Computed values

formula; symmetry; system; theory; remark; result
CuAuSn8; C222, no. 21; -; r²SCAN; -; "lattice constant a 6.409 Å; lattice constant b 12.00 Å; lattice constant c 6.435 Å; density 8.124 g/cm³; mean distance to the nearest neighbour 2.796 Å"
Si9C7; R3m, no. 160; -; r²SCAN+rVV10; -; "lattice constant a 2.822 Å; lattice constant c 79.46 Å; density 3.061 g/cm³; mean distance to the nearest neighbour 1.880 Å; shortest distance from Si to its first shell of neighbours 1.772 Å; longest distance from Si to its first shell of neighbours 3.044 Å"
Mn3Pt; Pm-3m, no. 221; -; PBEsol; not the ground state; "lattice constant a 3.600 Å; density 12.81 g/cm³; mean distance to the nearest neighbour 2.545 Å"
PtNi2Ga; I-4m2, no. 119; at 7.5 GPa; r²SCAN; -; "lattice constant a 3.713 Å; lattice constant c 7.010 Å; density 13.13 g/cm³; mean distance to the nearest neighbour 2.553 Å; shortest distance from Ga to its first shell of neighbours 2.553 Å; longest distance from Ga to its first shell of neighbours 2.625 Å"
IrNiCu2; C2/m, no. 12; -; r²SCAN; -; "lattice constant a 8.604 Å; lattice constant b 2.566 Å; lattice constant c 4.434 Å; density 13.06 g/cm³; mean distance to the nearest neighbour 2.535 Å; β of the conventional cell 101.0 °"
HfZrN2; C2/m; +1% biaxial strain in the (001) plane; r²SCAN; -; "lattice constant a 14.16 Å; lattice constant b 3.245 Å; lattice constant c 6.412 Å; density 10.36 g/cm³; mean distance to the nearest neighbour 2.253 Å; shortest distance from N to its first shell of neighbours 2.225 Å"
V5Ru2Fe; I4/mmm, no. 139; +1% uniaxial strain along [001]; r²SCAN; -; "lattice constant a 4.146 Å; lattice constant c 11.95 Å; density 8.294 g/cm³; mean distance to the nearest neighbour 2.532 Å; shortest distance from V to its first shell of neighbours 2.516 Å; longest distance from V to its first shell of neighbours 3.120 Å"
RuRh; P-3m1, no. 164; +2% uniaxial strain along [11-20]; r²SCAN; -; "lattice constant a 2.710 Å; lattice constant c 17.16 Å; density 12.26 g/cm³; mean distance to the nearest neighbour 2.636 Å; shortest distance from Ru to its first shell of neighbours 2.615 Å; longest distance from Ru to its first shell of neighbours 2.762 Å"
NiAgAl2; Fm-3m, no. 225; -; r²SCAN; -; "lattice constant a 6.048 Å; density 6.620 g/cm³; mean distance to the nearest neighbour 2.619 Å"
Pb6SSeTe4; Cm, no. 8; -3% biaxial strain in the (100) plane; HSE06; -; "lattice constant a 19.92 Å; lattice constant b 4.364 Å; lattice constant c 8.817 Å; density 8.286 g/cm³; mean distance to the nearest neighbour 3.020 Å; shortest distance from Se to its first shell of neighbours 2.935 Å"
Co2Pd2Ni3; R3m, no. 160; -; PBEsol; -; "lattice constant a 2.566 Å; lattice constant c 43.37 Å; density 10.21 g/cm³; mean distance to the nearest neighbour 2.476 Å"
In5BAs6; Pm, no. 6; -1% biaxial strain in the (001) plane; r²SCAN; -; "lattice constant a 7.174 Å; lattice constant b 4.128 Å; lattice constant c 10.29 Å; density 5.639 g/cm³; mean distance to the nearest neighbour 2.443 Å; shortest distance from In to its first shell of neighbours 2.557 Å"